## tetragonal Na5HCl4 (I4/mmm), neutral interstitial fluorine atom (F_i), 30-atom supercell
PBE0 results
remark: doubtful: a hybrid seldom loses a moment, so this one has probably kept a false state from its start
calculated largest E_g near the Fermi energy: 5.723 eV
calculated occupied-unoccupied gap: 0.000 eV
total magnetization of the cell: 0.000 μB
largest atomic spin magnetic moment: 0.256 μB

## Ga2S3 (I41md), Zn substituting for Ga, 1 in 16
DFT-HSE06 results
remark: doubtful: the cell isn't fully relaxed
calculated largest E_g near the Fermi energy: 3.427 eV
calculated occupied-unoccupied gap: 0.000 eV
experiment: undoped Ga2S3 (Cc): band gap 3.2 eV